DFT results

SrCaGaSi in Amm2
functional: HSEsol
density of states within about 0.4 eV of the Fermi energy: 0.281 states/eV per atom

Ti4Mo3Al9 in P4/mmm, neutral Ti vacancy (site 3 of 3), 32-atom cell
functional: vdW-DF-cx
density of states within about 0.4 eV of the Fermi energy: 0.637 states/eV per atom

Ti<sub>5</sub>AgAl<sub>4</sub> in P4/mmm, neutral silver-site vacancy, periodic cell with 40 atoms
functional: PBEsol
density of states within about 0.4 eV of the Fermi energy: 0.943 states/eV per atom

Sc<sub>2</sub>BiO<sub>2</sub> in I4/mmm
functional: OFR2
density of states within about 0.4 eV of the Fermi energy: 0.124 states/eV per atom

MgRh<sub>4</sub>NiIn<sub>2</sub> in P4/mmm, neutral rhodium on the nickel site, periodic cell with 32 atoms
functional: PBEsol
density of states within about 0.4 eV of the Fermi energy: 0.789 states/eV per atom
spin polarization ratio near the Fermi energy: -23.43 %
total magnetic moment per cell: 6.417 Bohr magnetons
largest local magnetic moment (spin contribution): 0.914 Bohr magnetons

1T-NbS<sub>2</sub>
functional: optB88-vdW
density of states within about 0.4 eV of the Fermi energy: 0.541 states/eV per atom

In4NAs2Sb in R3m, neutral H interstitial, 32-atom cell
functional: TM
density of states within about 0.4 eV of the Fermi energy: 0.136 states/eV per atom

Ti<sub>2</sub>MnPt<sub>2</sub>PdAl<sub>2</sub> in P-4m2, neutral platinum-site vacancy (next to 4 Al, 4 Pd and 4 Ti), periodic cell with 32 atoms
functional: HSE06
density of states within about 0.4 eV of the Fermi energy: 0.279 states/eV per atom

Ti<sub>2</sub>PSb in P6<sub>3</sub>/mmc, cadmium on the antimony site, 25% Cd doping
functional: HSE06
density of states within about 0.4 eV of the Fermi energy: 0.402 states/eV per atom

Ti<sub>2</sub>C in I4<sub>1</sub>/amd
functional: MGGAC
density of states within about 0.4 eV of the Fermi energy: 0.498 states/eV per atom

L10 TiAl
functional: PBEsol
density of states within about 0.4 eV of the Fermi energy: 0.896 states/eV per atom

RuCu<sub>3</sub>Al<sub>4</sub> in P4/mmm, indium on the aluminum site, on 1 of 16 sublattice sites
functional: rMS-RPBEl
density of states within about 0.4 eV of the Fermi energy: 0.338 states/eV per atom

HfZrCu<sub>2</sub>Sn<sub>4</sub> in P4mm
functional: vdW-DF3-opt2
density of states within about 0.4 eV of the Fermi energy: 0.426 states/eV per atom

ZrCu<sub>4</sub>Al<sub>8</sub> in Immm
functional: r2SCAN
density of states within about 0.4 eV of the Fermi energy: 0.307 states/eV per atom

Ba<sub>3</sub>MgLa<sub>3</sub>Se<sub>8</sub> in R-3m, neutral lanthanum on the barium site, periodic cell with 30 atoms
functional: r2SCAN
density of states within about 0.4 eV of the Fermi energy: 0.277 states/eV per atom

Pt4Cu2Al9 in P3m1, Ga substituting for Al (site 6 of 9), 1 in 27
functional: r²SCAN+SOC
density of states within about 0.4 eV of the Fermi energy: 0.185 states/eV per atom

Mn4N in Pm-3m, Bi substituting for Mn (12-fold site), 12.5% Bi
functional: rev-vdW-DF2
remark: doubtful
density of states within about 0.4 eV of the Fermi energy: 0.874 states/eV per atom
spin polarization ratio near the Fermi energy: 25.50 %
total magnetic moment per cell: 0.217 Bohr magnetons
largest local magnetic moment (spin contribution): 3.252 Bohr magnetons

CdI2-type HfTe<sub>2</sub>
functional: SOGGA
density of states within about 0.4 eV of the Fermi energy: 0.275 states/eV per atom

Ba2CuAuAs2 in C2/m
functional: r2SCAN
density of states within about 0.4 eV of the Fermi energy: 0.127 states/eV per atom
enthalpy of mixing ΔH<sub>mix</sub> from the P63/mmc end members BaCuAs and BaAuAs: 2.566 meV/atom

Sc<sub>4</sub>AlBiN<sub>2</sub> in Amm2
functional: BEEF-vdW
density of states within about 0.4 eV of the Fermi energy: 0.499 states/eV per atom

ScFe6Ga6 in C2/m, Al substituting for Ga (site 2 of 3), 1 in 12
functional: r²SCAN+rVV10
density of states within about 0.4 eV of the Fermi energy: 0.466 states/eV per atom
spin polarization ratio near the Fermi energy: 0.23 %
total magnetic moment per cell: 25.68 Bohr magnetons
largest local magnetic moment (spin contribution): 2.446 Bohr magnetons

Zr<sub>5</sub>CN<sub>4</sub> in Immm, neutral boron interstitial, periodic cell with 30 atoms
functional: HSE06
density of states within about 0.4 eV of the Fermi energy: 0.240 states/eV per atom

Fe<sub>6</sub>Ga<sub>2</sub>N in P4/mmm, oxygen on the nitrogen site, on 1 of 4 sublattice sites
functional: OFR2
density of states within about 0.4 eV of the Fermi energy: 0.698 states/eV per atom
spin polarization ratio near the Fermi energy: -27.32 %
total magnetic moment per cell: 53.88 Bohr magnetons
largest local magnetic moment (spin contribution): 2.616 Bohr magnetons

In<sub>4</sub>PSb<sub>3</sub> in R3m, neutral antimony-site vacancy (site 2 of 3), periodic cell with 32 atoms
functional: r²SCAN+SOC
density of states within about 0.4 eV of the Fermi energy: 0.132 states/eV per atom